First-principles data

Q: What does r2SCAN+rVV10 give for PuAuBi2 (space group P4/nmm)?
A: The field gradient Vzz (Au) is -6.66 ×10²¹ V/m², the field gradient's asymmetry (Au) is 0.00, the quadrupole coupling size (Au) is 88.1 MHz and the highest NQR line (Au) is 44.0 MHz.

Task: estimate the r²SCAN result for V4AuC3 (space group P63/mmc, hexagonal).
Answer: field gradient Vzz (Au) -16.3 ×10²¹ V/m², field gradient's asymmetry (Au) 0.00, quadrupole coupling size (Au) 216 MHz and highest NQR line (Au) 108 MHz

Q: What does r2SCAN+rVV10 give for Au2SiS3 (space group Cmc21, orthorhombic)?
A: The field gradient Vzz (Au) is -40.1 ×10²¹ V/m², the field gradient's asymmetry (Au) is 0.39, the quadrupole coupling size (Au) is 531 MHz and the highest NQR line (Au) is 272 MHz.

Q: What does r²SCAN give for Y5AgSn3 (space group P63/mcm, hexagonal)?
A: The field gradient Vzz (Ag) is -5.05 ×10²¹ V/m², the field gradient's asymmetry (Ag) is 0.00, the field gradient Vzz (Sn) is 8.99 ×10²¹ V/m² and the field gradient's asymmetry (Sn) is 0.09.

Q: What does r²SCAN give for PtZn3 (space group Pmmn)?
A: The field gradient Vzz (Pt) is 5.32 ×10²¹ V/m² and the field gradient's asymmetry (Pt) is 0.77.

Task: estimate the r²SCAN result for Mg2Zr3NiIr2Al (space group Amm2).
Answer: field gradient Vzz (Ir) 31.6 ×10²¹ V/m², field gradient's asymmetry (Ir) 0.43, quadrupole coupling size (Ir) 624 MHz and highest NQR line (Ir) 321 MHz

Task: estimate the r²SCAN result for HfZrPt4Zn2 (space group P4/mmm).
Answer: field gradient Vzz (Pt) -8.83 ×10²¹ V/m² and field gradient's asymmetry (Pt) 0.17

Q: What does r²SCAN give for La6NiIr2Pt (space group R3)?
A: The field gradient Vzz (Pt) is -12.8 ×10²¹ V/m² and the field gradient's asymmetry (Pt) is 0.00.

Task: estimate the r²SCAN result for TiIrO4 (space group Cmmm, orthorhombic).
Answer: field gradient Vzz (Ir) -21.9 ×10²¹ V/m² and field gradient's asymmetry (Ir) 0.54

Q: What does r2SCAN+rVV10 give for TlHgScCl6 (space group P-31c)?
A: The field gradient Vzz (Hg) is 1.91 ×10²¹ V/m², the field gradient's asymmetry (Hg) is 0.00, the quadrupole coupling size (Hg) is 17.9 MHz and the highest NQR line (Hg) is 8.95 MHz.

Task: estimate the r²SCAN result for Cu5Au2Ga2 (space group P-1).
Answer: field gradient Vzz (Au) 12.5 ×10²¹ V/m², field gradient's asymmetry (Au) 0.57, quadrupole coupling size (Au) 165 MHz and highest NQR line (Au) 86.8 MHz

Task: estimate the r²SCAN result for LaGaIrO6 (space group P-31c).
Answer: field gradient Vzz (Ir) 2.89 ×10²¹ V/m², field gradient's asymmetry (Ir) 0.38, quadrupole coupling size (Ir) 56.9 MHz and highest NQR line (Ir) 29.1 MHz